DFT results

We ran rev-vdW-DF2 on Ni(EtCp)2 adsorbed on Al/Ni-terminated NiAl(110) precovered with 1.8 CH3CH(CH2)CH3 per nm² (1.64 nm² of surface per periodic cell) (remark: this method missed its lab check on clean surfaces; it binds differently on the clean surface) and found that its change in adsorption energy relative to the clean surface (positive = weaker binding) is -0.16 eV.
When a complex of a Sr substitutional on Hf and a Ta substitutional on Hf (Sr_Hf–Ta_Hf) in baddeleyite-type hafnium oxide (charge 0, spin 1/2, about C1 symmetry, nucleus: Ta with 7 O at 1.86 to 2.23 Å, part of the defect, 3.87 Å from the atom with the most spin) is calculated with PBEsol on HSE06 geometries (remark: transition-metal guests' couplings missed their lab check; the isotropic part lacks core polarization), the dipolar hyperfine coupling constant of ¹⁸¹Ta (T in A∥ = a_iso + 2T) is 0.09 MHz.
When an O atom (bonded to 2 Si at 1.61 to 1.64 Å with an angle of 140°; 3.5 Å from the defect's centre; 0.8 Å into the amorphous SiO2 from the Si/SiO2 interface at the channel's lower face) at a Si dangling bond (backed by three Si) (charge 0; spin moment 1 μB; 0.7 Å into the Si from the Si/SiO2 interface at the channel's lower face) in a stack of ZrO2/SiO2 gate stack on Si(001) is calculated with HSE06 (remark: one small model of the interface), the ground-state O partial charge from intrinsic atomic orbitals is -0.90 e.
We ran r2SCAN ΔSCF on r2SCAN+rVV10 geometries on a C atom (in C10H10O3Sc; bonded to H and 2 C; C-C 1.35 to 1.49 Å) of the adsorbed product of the step O-Sc(C5H5)2* + O3 → O-Sc(C5H5)(C5H5O3)* (earlier: ScCp3 binds at O-H and loses Cp as CpH) on α-cristobalite SiO2(101) slab with single (Q3) silanols at a coverage of 4.9 nm⁻² (θ = 0.61 nm⁻²) (remark: not checked against measurements; the product may have lower forms) and found that its core-level C 1s binding-energy shift (relative to C bonded to H, 2 C and Sc in gaseous ScCp3) is -0.51 eV, its initial-state part of the C 1s shift (relative to C bonded to H, 2 C and Sc in gaseous ScCp3) is 0.04 eV and its final-state (screening) part of the C 1s shift (relative to C bonded to H, 2 C and Sc in gaseous ScCp3) is -0.55 eV.
We ran LAK on r2SCAN geometries on hexagonal SiC (4H, P6₃mc) containing 7.6×10²⁰ Pb atoms/cm³ in place of 1.56% of the Si atoms (uncharged dopants in a regular array, each on a hexagonal site next to 4 carbon atoms, r2SCAN lattice as before doping, 3m symmetry at the dopant, SOC ignored) (remark: not checked against measurements; another form is close in energy, and other methods may prefer it) and found that its host-band free-carrier density normalised to the dopant density is 0.00.
We ran DD-r2SCAN on an indium–oxygen divacancy (Va_In–Va_O) in cubic indium oxide (In site with O coordination number 6 and average bond distance 2.19 Å, supercell moment 2 μB for charge +3, 1 μB for charge +2) (remark: the same atoms are lower as another defect; such barriers missed their lab check, and real ones can be far lower) and found that its electron capture barrier Eb (classical, CCD, initial charge state q = +3) is 0.47 eV and its activation barrier for capture of an electron at charge +3, Marcus model is 0.51 eV.
We ran r²SCAN on a complex of a Hf substitutional on Y and a Si substitutional on Y (Hf_Y–Si_Y) in C-type yttrium oxide (ground-state configuration in each charge state) (remark: the supercell may bias an open shell's anisotropy; not checked against measurements) and found that its minimum dE_f/dε over defect orientations for biaxial tensile strain in the (001) plane, q = -1, EF at the VBM is -64 meV/%, its maximum dE_f/dε over defect orientations for biaxial tensile strain in the (001) plane, q = -1, EF at the VBM is 95 meV/%, its minimum ∂E_form/∂ε over orientations, uniaxial tension along [110] with lateral relaxation, charge state -1, Fermi level at Ev is -45 meV/% and its maximum strain derivative of the defect formation energy over orientations, uniaxial tension along [110], charge state -1, Fermi level at the VBM is 103 meV/%.
When the dissociation of adsorbed CH2C(O)CHCCH into adsorbed CH2C(O)CHCC and H on the Al/Ru-terminated RuAl(110) surface is calculated with harmonic transition-state theory on rev-vdW-DF2 (remark: this method missed its lab check on barriers), the log10 of the forward rate constant in s⁻¹ at 200 °C is 8.7, the log10 of the forward rate constant in s⁻¹ at 300 °C is 9.5, the log10 of the forward rate constant in s⁻¹ at 400 °C is 10.0 and the log10(k_rev/s⁻¹) at 300 °C, per site at unit coverages is 7.4.
When solid Sm(C2H12B2N)3(thf) (C2H12B2N has SMILES [BH3-][N+]([BH3-])(C)C) (molecular crystal, space group Pca21, 8 formula units per primitive cell) is calculated with rev-vdW-DF2, the D_calc is 1.297 g/cm3, the minimum cell length is 10.259 Å, the intermediate unit cell dimension is 20.337 Å and the largest unit cell dimension is 21.493 Å.
When the reaction CH3N(CH3)CH(O)CHN(CH3)CH3* → CH3N(CH2)CHCH(O)N(CH3)CH3* + H* on Co(0001) is calculated with harmonic transition-state theory on r2SCAN+rVV10//rev-vdW-DF2 (remark: the same calculation in rev-vdW-DF2 missed its lab check on barriers), the log10 of the forward rate constant in s⁻¹ at 200 °C is 3.3, the log10 of the forward rate constant in s⁻¹ at 300 °C is 5.0, the log10 of the forward rate constant in s⁻¹ at 400 °C is 6.2 and the log10(k_rev/s⁻¹) at 300 °C, per site at unit coverages is 3.0.
We ran HSE06 on r2SCAN geometries on a Ga atom (bonded to 4 O; 2.25 Å from the defect) at interstitial H (charge -1; as a hydroxyl; nearest metals Ga at 2.3 Å, Ga at 2.5 Å, Ga at 2.7 Å, Ga at 2.8 Å and Ga at 3.0 Å) in amorphous Ga2O3 (remark: such values missed their lab check; a learned potential made the glass; metals trap two of the electrons; includes a lasting rearrangement of the glass) and found that its nuclear quadrupole coupling constant C_Q of ⁷¹Ga is -25.4 MHz.
We ran r²SCAN on an O atom (bonded to 1 In and 3 Ga; 3.34 Å from the defect) at an O vacancy holding one H (charge -1; as H on metal; the missing O was bonded to 1 In and 2 Ga; nearest metals In at 1.8 Å, Ga at 1.8 Å, Ga at 2.4 Å, Ga at 3.2 Å and Ga at 3.3 Å) in amorphous 1:4:1 indium-gallium-zinc oxide (remark: not checked against measurements; a learned potential made the glass; metals trap two of the electrons, and in HSE06 such forms are almost never as stable as charge +1; without the cell's charged background, about 0.2 eV higher per unit of positive charge; with the core hole its sign may differ) and found that its O 1s BE shift (initial state only) vs. mean O BE of the defect-free film is 0.35 eV and its initial-state ΔBE(O 1s) vs. the same atom without the defect is -0.15 eV.
When an O atom (bonded to 4 Zn; 3.32 Å from the defect) at an O vacancy (charge 0; the missing O was bonded to 2 In and 2 Zn; nearest metals In at 1.7 Å, Zn at 1.9 Å, Zn at 2.1 Å, In at 2.9 Å and Zn at 3.2 Å) in amorphous In-Zn-O with In:Zn = 1:5 is calculated with LAK on r2SCAN geometries (remark: such values missed their lab check; a learned potential made the glass; it may ionize in a larger cell), the C_Q(¹⁷O) is -1.41 MHz.
We ran r2SCAN with half a core hole on an O atom (neighbours Zn at 1.90 Å (which has 4 O), In at 2.05 Å (5 O), In at 2.08 Å (6 O)) in amorphous 3:1:2 indium-gallium-zinc oxide (quenched, defect-free, sample ID 7, 1 eV broadening applied, energy calibrant: measured ZnO peak) (remark: such values missed their lab check; a learned potential made the glass) and found that its leading-edge position of the O K-edge XAS at σ_abs = 0.25 Mb is 530.95 eV, its normalized first moment of the O K-edge XAS spectrum over 528–548 eV is 538.44 eV, its O K-edge XAS peak position (1st of 2 peaks) is 537.6 eV and its O K-edge NEXAFS peak energy (2nd peak out of 2) is 543.3 eV.
When an ordered monolayer of the sulfonic acid C10H5F17O3S (R-SO3H → RSO3* + H*, R = 1H,1H,2H,2H-perfluorodecyl, H* on a surface anion) on clean h-La2O3(0001) surface (coverage 2.99 molecules nm⁻², 2 per surface cell) is calculated with BEEF-vdW on rev-vdW-DF2 geometries (remark: this kind of calculation missed its lab check; such changes were mostly too negative; includes a rearrangement of the surface), the ΔWF upon coating (vacuum-level offset, band bending not included) is -0.34 eV.
When the decomposition of MoOCl* into MoCl* and O* over the Mo/Si-terminated (110) facet of MoSi2 in its tetragonal phase is calculated with rev-vdW-DF2 (remark: the saddle has no imaginary mode on a rigid slab), the r(Mo···O) of the scissile bond in the transition structure is 2.66 Å, the net QTAIM charge on the adsorbate in the transition state is -1.73 e and the zero-point vibrational energy correction to the forward reaction barrier is -0.03 eV.
We ran HSE06 on a complex of a Ca substitutional on Al and a Hf substitutional on Al (Ca_Al–Hf_Al) in aluminum nitride (charge +1, spin 1/2, about C1 symmetry, nucleus: N with 3 Al at 1.90 to 1.94 Å and 1 Ca at 2.19 Å, with the most spin) and found that its ¹⁴N principal hyperfine coupling constant (smallest in magnitude) is -11.1 MHz, its ¹⁴N A-tensor eigenvalue of intermediate magnitude is -11.2 MHz, its ¹⁴N HFC tensor principal value of greatest magnitude is 96.1 MHz and its core-polarization correction to the ¹⁴N Fermi-contact hyperfine coupling is -35.6 MHz.
When a complex of a substitutional Be dopant and a substitutional O dopant (Be_C–O_C) in carbon in Fd-3m (charge state -2) is calculated with r²SCAN (remark: such values missed their lab check; one k-point can split like atoms by about 0.3 eV), the initial-state ΔEB(C 1s), defective minus perfect crystal, for a single atom 1.9 Å from the defect centre (lower signed value of 2 site types there) is -4.14 eV, the mean C 1s BE shift vs. defect-free bulk in the initial-state approximation (2 atoms 1.9 Å from the defect centre, higher-valued of 2 groups at this distance) is 0.21 eV, the average change in carbon 1s binding energy from its perfect-crystal value for 2 atoms 2.1 Å from the defect center (initial-state approximation) is -4.11 eV, the initial-state C 1s core-level binding energy shift relative to the pristine crystal for an atom 2.3 Å from the defect center is -5.07 eV, the average change in carbon 1s binding energy from its perfect-crystal value for 2 atoms 2.5 Å from the defect center (initial-state approximation) is -1.27 eV and the average change in carbon 1s binding energy from its perfect-crystal value for 2 atoms 2.6 Å from the defect center (initial-state approximation) is -1.08 eV.
We ran r2SCAN+rVV10//rev-vdW-DF2 on the reaction Ir(C2H4)2(acac)* → Ir(C2H4)2* + acac* on Ir(111) precovered with 2.5 acac per nm² (1.61 nm² cell, acac: acetylacetonate) (remark: the same calculation in rev-vdW-DF2 missed its lab check on clean surfaces' barriers; the barrier may be far too high, as the path may not begin at the reactant's lowest pose) and found that its energy barrier for the surface reaction from the adsorbed initial state is 1.12 eV and its apparent activation energy relative to the gas-phase reactant is 0.03 eV.
We ran LAK on r2SCAN geometries on an O atom (bonded to 1 Ga and 3 Zn at 1.97 to 2.05 Å) in amorphous 1:3:6 indium-gallium-zinc oxide (quenched structure 7, no defects) (remark: such values missed their lab check; a learned potential made the glass) and found that its C_Q(¹⁷O) is -2.04 MHz.
We ran TASK on r2SCAN geometries on Si-doped InSb (F-43m, 9.0×10²⁰ cm⁻³, 6.25% of Sb sites substituted) (regular array of uncharged dopant atoms, r2SCAN+rVV10-optimized cell of the undoped host, spin-orbit effects omitted) (remark: not checked against measurements) and found that its computed band gap of the pristine host is 0.403 eV.
We ran rev-vdW-DF2 on the saddle point for O diffusing into the Si-terminated tetragonal WSi2(112) surface (O coverage 4.8 nm⁻² (4 per cell), least strongly bound atom between its lowest-energy surface and subsurface (depth ≤ 2.15 Å) sites, others stay on the surface) (remark: the saddle leads to a state with another adatom moved) and found that its magnitude of the largest host-atom displacement from all O in the simulation cell is 0.93 Å and its total strain energy of the substrate in the simulation cell, arising from all its O atoms is 2.53 eV.
We ran r2SCAN on HSE06 geometries on a complex of a Ca substitutional on Ga and a Zn substitutional on Ga (Ca_Ga–Zn_Ga) in gallium nitride (charge -1, spin 1/2, about Cs symmetry, nucleus: Ga with 4 N at 1.94 to 1.95 Å, 3.35 Å from the atom with the most spin) and found that its CQ(⁶⁹Ga) is 3.88 MHz and its net spin within the atom's Voronoi cell is -0.002 electrons.
We ran r2SCAN on HSE06 geometries on a complex of an Al substitutional on Hf and a Ti substitutional on Hf (Al_Hf–Ti_Hf) in HZO in Pc (polar orthorhombic phase, Hf and Zr in alternate (001) planes, charge -2, spin 1/2, about C1 symmetry, nucleus: Ti with 6 O at 1.98 to 2.19 Å, part of the defect and with the most spin) (remark: transition-metal guests' couplings missed their lab check; much of the isotropic part may be the PAW potential's error; the orbital term is left out, and may be large; in a test radical the isotropic part was over 25% off the all-electron value) and found that its isotropic HFCC of titanium-47 is 19.7 MHz.